Task: estimate the r2SCAN+rVV10 result for the lanthanum bismuth oxide LaBiO4 (No. 14).
Answer: atomic volume 15.7 Å³ per atom

Task: estimate the RPA, on RPBE's structures result for the (110) double perovskite strontium magnesium tungstate surface (No. 87) (sites: 1).
Answer: H adsorption energy (RPA) 0.84 eV

Q: What does derived from HSE06, and from the study of doping limits (r2SCAN, against HSE06's band edges) give for ordered Mg0.8Zn0.2O (No. 12)?
A: The energy difference between the n-type and p-type doping limits is 3.72 eV.

Q: What does HSE06 give for CsVWO6 (Ima2)?
A: The calculated minimum direct band gap is 3.92 eV and the calculated Eg^SOC is 3.80 eV.

Task: estimate the r2SCAN result for the terbium rhodium germanide TbRh2Ge2 (No. 139).
Answer: heat of formation -0.97 eV per atom

Task: estimate the r2SCAN+rVV10 result for the (331) ordered Hg0.25Zn0.75Te surface (No. 215) (remark: may be polar).
Answer: surface energy γ 0.50 J m-2

Task: estimate the r2SCAN+rVV10 result for BaRhSb2 (Cmcm).
Answer: shear modulus of elasticity 32 GPa and modulus of elasticity in tension 82 GPa

Q: What does r2SCAN give for CuMoO4-III (P-1)?
A: The heat of formation is -1.65 eV per atom.
As measured, it has a formation enthalpy of -225 kcal/mol (298 K).

Q: What does r2SCAN give for nickel at an interstitial site in zirconium copper germanide Zr3Cu4Ge6 (No. 139)?
A: The Ni–host binding energy for a single guest atom is 0.53 eV, the excess volume of the cell with one added Ni atom over the pristine cell is 8.1 Å^3 and the M_tot(host cell + one Ni atom) − M_tot(host cell) is 0.00 Bohr magnetons.

Q: What does r2SCAN give for KYRuH6 (F-43m)?
A: The heat of formation is -0.49 eV per atom.

Q: What does r2SCANh give for inverse spinel NFO (No. 74)?
A: The atomic volume is 10.2 Å³ per atom.

Task: estimate the r2SCAN result for intermetallic BaPt2Sn2 (No. 12).
Answer: density 10.46 g/cm3, formation energy with respect to competing phases -48 meV/atom, cohesive energy 4.85 eV per atom and density of states at the Fermi level 0.42 per eV per atom